Calculated properties

Q: What does r2SCAN give for TaNiSi (Pnma, No. 62)?
A: The DOS within ~0.4 eV of E_F is 0.538 states/eV per atom, the G_H is 107.6 GPa, the Hill-averaged Young's modulus is 280.5 GPa, the Hill-averaged Poisson ratio is 0.303, the polycrystalline longitudinal sound velocity is 5.837 km s⁻¹ and the aggregate shear-wave velocity V_S is 3.101 km s⁻¹.

Q: What does r²SCAN+rVV10 give for PtCoO2 (R-3m)?
A: The DOS within ~0.4 eV of E_F is 0.156 states/eV per atom.

Q: What does PBEsol give for a (100) film of MoIr8 (approximately 8 Å thick, {110} in cubic notation, with palladium replacing the outermost iridium) (remark: doubtful)?
A: The DOS within ~0.2 eV of E_F is 1.233 states/eV per atom.

Q: What does r2SCAN give for the Sc3Ru3BP2 (10-10) surface (P-62m, No. 189) (5.6 Å thin film)?
A: The surface energy per unit area is 2.18 J/m².

Task: estimate the r2SCAN result for TaTi2Si3 (P2/m, No. 10).
Answer: min. internuclear distance 2.565 Å

Q: What does HSE06 give for ordered Mg0.5Zn0.5S (P3m1, No. 156)?
A: The E_form is -1.23 eV atom⁻¹.

Task: estimate the PBEsol result for N_{S} in CuMn2S4 (Fd-3m, No. 227) (12.5% N doping).
Answer: lattice parameter a 9.370 Å, avg. dopant–NN distance (4 neighbors) 1.952 Å and relative change in volume per atom -5.247 %

Task: estimate the r2SCAN result for a neutral K interstitial in K2Hg2AsSb (P3m1) (24-atom cell, from the pure elements).
Answer: ΔE_f 0.53 eV

Task: estimate the HISS result for the Ti3MoCo2 (1 0 1) surface (P4/mmm, No. 123) (5.7 Å thin film).
Answer: E_vac − E_F 3.85 eV

Task: estimate the B3PW91 result for Al_{Ga}× in GaAlBAs3 (Imm2, No. 44) (54-site supercell).
Answer: theoretical largest eigenvalue gap in the neighborhood of the Fermi level 2.062 eV and theoretical highest occupied to lowest unoccupied eigenvalue gap 2.062 eV

Q: What does rVV10 give for Nb3VS8 (Imm2, No. 44)?
A: The E_form is -1.12 eV atom⁻¹.

Q: What does PET-OMAD-S (machine-learned potential) give for YLuN2 (P-3m1)?
A: The G_H is 126.2 GPa, the Hill-averaged Young's modulus is 308.4 GPa, the C11 is 355.6 GPa, the C12 is 111.6 GPa, the C13 is 97.25 GPa and the C33 is 337.5 GPa.